Relaxed structures from a DFT study of the aqueous cleavage of the Si-Si bond of Si(OH)3-Si(GeH3)3 (a cluster model of SiGe) by HF; 3 further explicit waters

They can include metastable forms and fragments. Learned potentials proposed many of the starting structures.

The reactants' complex (1 F, 3 Ge, 19 H, 6 O and 2 Si atoms, singlet), relaxed in B3LYP-D4 in a continuum of water:
31
pbc="F F F"
O 1.481 2.138 1.694
Si 0.885 0.762 1.005
O 1.941 0.115 -0.089
O 0.645 -0.32 2.223
Si -1.076 1.409 -0.08
Ge -2.213 2.979 1.32
Ge -2.499 -0.484 -0.433
Ge -0.563 2.413 -2.187
F 0.914 -2.911 1.509
O 0.008 -3.306 -0.625
O 3.387 -1.973 0.75
O 0.918 -1.39 -2.147
H 2.283 2.082 2.238
H 2.573 -0.591 0.232
H 0.665 -1.279 2.001
H -1.382 4.268 1.491
H -3.578 3.362 0.711
H -2.465 2.38 2.721
H -2.351 -1.514 0.706
H -2.172 -1.193 -1.763
H -3.976 -0.037 -0.486
H 0.031 1.366 -3.153
H -1.833 2.998 -2.839
H 0.463 3.554 -2.022
H 1.3 -0.77 -1.48
H 0.312 -2.563 -1.245
H 0.462 -3.098 0.498
H 2.612 -2.449 1.118
H 3.97 -1.812 1.509
H -0.961 -3.254 -0.589
H 0.219 -0.882 -2.588

The products' complex (1 F, 3 Ge, 19 H, 6 O and 2 Si atoms, singlet), relaxed in B3LYP-D4 in a continuum of water:
31
pbc="F F F"
O 3.288 0.35 -1.918
Si 2.641 -1.101 -1.551
O 2.597 -1.34 0.044
O 1.239 -1.348 -2.316
Si -0.317 1.278 0.575
Ge -1.509 0.426 2.462
Ge 1.745 2.265 1.269
Ge -1.65 2.879 -0.596
F 3.726 -2.106 -2.202
O 0.602 -2.692 1.124
O -3.096 -0.914 -0.961
O -0.889 -2.487 -1.161
H 2.893 1.147 -1.531
H 1.85 -1.85 0.478
H 0.193 -2.189 1.845
H -1.776 1.548 3.486
H -2.872 -0.171 2.047
H -0.706 -0.686 3.173
H 2.604 2.646 0.042
H 2.567 1.303 2.15
H 1.48 3.553 2.077
H -2.076 4.026 0.344
H -2.931 2.226 -1.161
H -0.87 3.493 -1.778
H 0.452 -1.778 -1.882
H -3.249 -0.713 -0.024
H -0.025 0.159 -0.352
H -2.992 -0.043 -1.379
H -1.694 -1.908 -1.109
H -1.181 -3.315 -1.573
H -0.046 -2.656 0.379

An intermediate (1 F, 3 Ge, 19 H, 6 O and 2 Si atoms, singlet), relaxed in B3LYP-D4 in a continuum of water:
31
pbc="F F F"
O 2.52 -2.06 -1.128
Si 1.247 -1.51 -0.174
O 0.288 -1.207 -1.659
O 0.113 -2.661 0.356
Si 1.038 0.738 0.5
Ge 2.959 1.405 1.758
Ge 0.831 2.32 -1.281
Ge -0.806 0.963 2.008
F 2.192 -1.807 1.289
O -2.948 1.713 -1.247
O -2.567 -2.304 0.337
O -2.142 -0.745 -1.667
H 3.283 -2.353 -0.608
H 0.399 -1.891 -2.339
H -1.596 -2.513 0.392
H 3.003 2.936 1.981
H 2.992 0.742 3.154
H 4.268 1.016 1.033
H -0.222 1.925 -2.339
H 0.452 3.725 -0.756
H 2.181 2.466 -2.024
H -0.642 -0.01 3.198
H -0.896 2.393 2.589
H -2.168 0.649 1.352
H 0.369 -3.064 1.2
H -2.86 1.913 -0.3
H -2.354 2.344 -1.685
H -2.458 -1.323 -0.89
H -3 -3.14 0.104
H -2.401 0.216 -1.486
H -1.075 -0.876 -1.668

An intermediate (1 F, 3 Ge, 19 H, 6 O and 2 Si atoms, singlet), relaxed in B3LYP-D4 in a continuum of water:
31
pbc="F F F"
O 0.38 -3.214 0.348
Si -1.03 -2.52 0.744
O -1.625 -1.46 -0.328
O -0.999 -1.811 2.216
Si 0.782 0.697 -1.05
Ge 1.609 2.834 -1.782
Ge 1.716 -0.701 -2.771
Ge 2.384 0.264 0.696
F -2.082 -3.728 0.756
O -1.835 1.781 0.627
O -3.796 0.203 0.189
O -0.888 0.9 2.801
H 1.206 -2.712 0.451
H -1.04 -0.696 -0.603
H -1.47 1.47 1.555
H 3.126 2.89 -2.121
H 0.884 3.341 -3.059
H 1.384 3.942 -0.717
H 1.557 -2.212 -2.453
H 3.232 -0.497 -3.055
H 1.013 -0.495 -4.141
H 2.109 1.107 1.976
H 3.881 0.52 0.358
H 2.344 -1.212 1.193
H -4.341 0.421 -0.584
H -2.681 1.217 0.44
H -1.139 1.441 -0.027
H -0.61 -2.287 2.968
H -3.226 -0.548 -0.089
H 0.055 1.136 2.825
H -0.9 -0.071 2.635

An intermediate (1 F, 3 Ge, 19 H, 6 O and 2 Si atoms, singlet), relaxed in B3LYP-D4 in a continuum of water:
31
pbc="F F F"
O -0.201 0.034 -1.919
Si 0.421 -1.391 -0.811
O -0.644 -2.331 -1.689
O 1.944 -1.027 -1.434
Si -0.271 -0.346 1.178
Ge -2.179 1.079 0.969
Ge -0.77 -2 2.83
Ge 1.505 1 2.057
F 1.042 -2.747 0.061
O 3.176 1.446 -1.326
O 0.664 2.462 -1.486
O -2.763 0.15 -2.58
H -1.18 0.06 -2.133
H -0.66 -3.257 -1.406
H 0.108 0.981 -1.741
H -3.407 0.311 0.424
H -2.578 1.655 2.346
H -1.915 2.27 0.023
H 0.506 -2.728 3.307
H -1.438 -1.371 4.074
H -1.737 -3.072 2.277
H 1.343 1.199 3.581
H 2.882 0.342 1.816
H 1.535 2.402 1.41
H 2.63 -1.623 -1.097
H 3.548 1.523 -0.434
H 2.78 0.542 -1.355
H 0.363 2.74 -0.606
H 1.625 2.245 -1.374
H -3.33 0.041 -1.799
H -3.001 -0.59 -3.162
